MnSn3O8 (R-3m) | rev-vdW-DF2 | highest spin magnetic moment among all atomic sites: 2.827 μ_B | median photon energy hν for optical transitions: 5.168 eV
SrMg2NiF8 (P2/m), parallel spin alignment | HSE06 hybrid DFT | highest spin magnetic moment among all atomic sites: 1.767 μ_B
PbMoF6 (I4/m) | LAK | highest spin magnetic moment among all atomic sites: 1.707 μ_B
CuCoRhF6 (P312) | DFT-LDA | highest spin magnetic moment among all atomic sites: 2.532 μ_B
GdCN2F (Cmcm), with the lattice vectors of LaCN2F | M05-2X | highest spin magnetic moment among all atomic sites: 6.995 μ_B
MnSn2O2Cl2 (C2/m), spins up-up-down | PBEsol+SOC | highest spin magnetic moment among all atomic sites: 4.363 μ_B | maximum magnitude of the site-projected orbital moment: 0.002 μ_B | energy difference ΔE with respect to the FM-initialised solution: -19.42 meV per Mn atom
americium disulfide (P21/m) | DFT (PBEsol) (remark: not the ground state; doubtful) | highest spin magnetic moment among all atomic sites: 5.728 μ_B
Cu2FeGeSe4 (Pmn21) | HSE06 hybrid DFT (remark: not the ground state) | highest spin magnetic moment among all atomic sites: 3.449 μ_B